Calculated properties

Crystal  Method  Remark  Stretched N-C bond length in the TS geometry (bond breaking) [Å]  Magnitude of the imaginary vibrational wavenumber at the saddle point, slab kept rigid [1/cm]  net Bader charge of the adsorbate at the transition state [e]  ΔZPE‡ (forward) [eV]
the reaction CH3CNC(CH)CH2* → CH2C(CH)N* + CH3C* on Al/Cu-terminated θ-CuAl2(101)  rev-vdW-DF2  the surface itself rearranges  1.98  191  -3.69  -0.08